crystal, symmetry, system, theory, remark, surface energy γ [J m⁻²], expt.
FeNiB2, Pmn21, "(010) surface, 15.3 Å film", GGA-PBE, doubtful: it includes the strain energy of another functional's geometry, 2.39, -
(100) Al₂Ba₃Si₂ surface, No. 71, 10.6 Å slab, MACE-MPA-0 (machine-learned potential), -, 0.65, -
(100) ordered NaCl₀.₂Br₀.₈ surface, No. 139, 8.4 Å slab, SevenNet-0 (machine-learned potential), -, 0.27, -
ZrBeSi, P63/mmc, "(11-20) surface, 7.4 Å film", GGA-PBE, -, 2.31, -
(010) ordered Hf₀.₅Zr₀.₅O₂ surface, No. 11, 5.4 Å slab, GGA-PBE, doubtful: it includes the strain energy of another functional's geometry, 1.42, -
B2 TiCo, Pm-3m, "(110) surface, 4.2 Å film", vdW-DF, doubtful: it includes the strain energy of another functional's geometry, 1.85, -
(010) ZnNa₆Ge₂ surface, No. 12, 10.4 Å slab, PBEsol+D3(BJ), doubtful: it includes the strain energy of another functional's geometry, 0.64, -
(111) fcc cobalt metal surface, -, 16.1 Å slab, MEAM (force field), -, 2.09, "Co (Fm-3m): mean surface energy = 1.95 J/m² (solid-vapour, near melting point)"
HgSO4, Pmn21, "(100) surface, 13.1 Å film", SevenNet-l3i5 (machine-learned potential), -, 0.21, -
(001) PtSrSi surface, No. 198, 6.5 Å slab, GGA-PBE, -, 1.09, -
(110) AgSe surface, No. 216, 10.3 Å slab, GGA-PBEsol, -, 0.32, -
(112̄0) ordered PbS₀.₇₅Se₀.₂₅ surface, No. 166, 10.5 Å slab, GGA-PBEsol, -, 0.53, -
W4Mo, R-3m, "(0001) surface, 4.6 Å film", PET-OMat-S (machine-learned potential), -, 3.51, -
InBi, F-43m, "(110) surface, 14.5 Å film", r2SCAN meta-GGA, doubtful: it includes the strain energy of another functional's geometry, 0.32, -
(112̄0) nickel trialuminide surface, No. 166, 5.7 Å slab, r2SCAN+rVV10, doubtful: it includes the strain energy of another functional's geometry, 1.56, -
(010) SnGe₂N₄ surface, No. 11, 8.1 Å slab, GGA-PBEsol, doubtful: it includes the strain energy of another functional's geometry, 1.81, -
(112̄0) ordered Cd₀.₅Hg₀.₅Se₀.₅Te₀.₅ surface, No. 156, 8.8 Å slab, GGA-PBEsol, doubtful: it includes the strain energy of another functional's geometry, 0.24, -
(110) NiPtFe₂ surface, No. 47, 6.3 Å slab, DFT-LDA, doubtful: it includes the strain energy of another functional's geometry, 2.71, -
Ta2NbC3, P-3m1, "(10-10) surface, 5.4 Å film", rev-vdW-DF2, doubtful: it includes the strain energy of another functional's geometry, 3.76, -
(110) HfTi₂CN₂ surface, No. 139, 6.6 Å slab, MACE-MPA-0 (machine-learned potential), -, 1.63, -
(110) cubic cadmium(II) fluoride surface, -, 7.5 Å slab, GGA-PBE, -, 0.66, -
rock-salt BaSe, Fm-3m, "(001) surface, 9.9 Å film", GGA-PBEsol, -, 0.33, -
Ga5P4As, R3m, "(11-20) surface, 7.8 Å film", r2SCAN meta-GGA, doubtful: it includes the strain energy of another functional's geometry, 0.85, -
ilmenite-type ZnTiO3, R-3, "(11-20) surface, 5.1 Å film", GGA-PBE, doubtful: it includes the strain energy of another functional's geometry, 0.86, -
hexagonal InGaO3, P63/mmc, "(10-10) surface, 8.6 Å film", GGA-PBEsol, -, 1.01, -
Ru2GeSi, P21, "(001) surface, 9.5 Å film", GGA-PBEsol, -, 2.47, -
(001) marcasite iron ditelluride surface, No. 58, 7.7 Å slab, optB88-vdW, doubtful: it includes the strain energy of another functional's geometry, 1.12, -
(0001) trigonal tellurium surface, No. 152, 6.0 Å slab, MACE-MPA-0 (machine-learned potential), doubtful, 0.27, -
(110) Na₂ClF surface, No. 123, 13.3 Å slab, GGA-PBEsol, -, 0.08, -
D023 ZrAl3, I4/mmm, "(100) surface, 6.0 Å film", GGA-PBE, doubtful: it includes the strain energy of another functional's geometry, 1.77, -
In3PAsSb, Cm, "(010) surface, 8.7 Å film", PET-OMAD-S (machine-learned potential), -, 0.50, -
(100) PtK₃O₂ surface, No. 136, 9.4 Å slab, rev-vdW-DF2, doubtful: it includes the strain energy of another functional's geometry, 0.58, -